DFT results

Q: What does DFT-PBEsol give for InGa5P6 (space group P3m1)?
A: The bulk modulus B is 81 GPa.

Task: estimate the PET-OMAD-S (machine-learned potential) result for CoVSi (space group Pnma) (shear strain of +1.12% between the [001] and [010] directions).
Answer: ΔE vs. the undeformed cell 0.518 meV per atom and shear component of the stress tensor 1.253 GPa